Calculated properties

| formula | system | method | remark | excess stress per face along the cell's 7.17 Å edge (positive if tensile) [N/m] | excess stress per face perpendicular to the cell's 7.17 Å edge (positive if tensile) [N/m] | magnitude of the shear excess stress per face along the cell's 7.17 Å edge [N/m] |
|---|---|---|---|---|---|---|
| Pca2_1 ZrO2 (111) slab in vacuum (3 cation layers) | top and bottom surfaces each losing 4 O per 46 Å² cell and gaining 2 F per O lost, polar direction c | r²SCAN+rVV10 | not checked against measurements; includes the effect of the field from its faces' net charge; it may have no barrier to the lower form; only metastable | -0.62 | -0.23 | 0.12 |